First-principles data

Compound, System, Functional, Remark, Result
"thermal ALD of Rh on Rh(211) from RhCp(CO)2, then HCOOH", "doses: 10 Pa for 2 s then 100 Pa for 10 s, with 5 s purges", a mean-field microkinetic model on optB88-vdW//rev-vdW-DF2 (worse than guessing on published processes), "this model missed its lab check; every site acts as a step edge in the model; the precursor already loosens a ligand as it lands; the model has no sink for the precursor's carbon, so any that stays limits growth; self-limited growth", net Rh GPC at 400 °C 3.7 atoms/nm²
thermal ALD of RhSi on Si-terminated MnP-type RhSi(011) (b < a < c) using Rh(CH2CHCH2)3 followed by SiCl4 and then H2, "doses: 10 Pa for 2 s then 100 Pa for 10 s then 100 Pa for 10 s, with 5 s purges", a mean-field microkinetic model on optB88-vdW//rev-vdW-DF2 (worse than guessing on published processes), "this model missed its lab check; growth from the precursor alone may be false; the precursor already loosens a ligand as it lands; the model has no sink for the precursor's carbon, so any that stays limits growth; unlimited, CVD-like growth from an endless supply of gas, off the film's composition, with solid C favoured", net Rh GPC at 400 °C 5.7 atoms/nm²; net Si GPC at 400 °C 0.75 atoms/nm²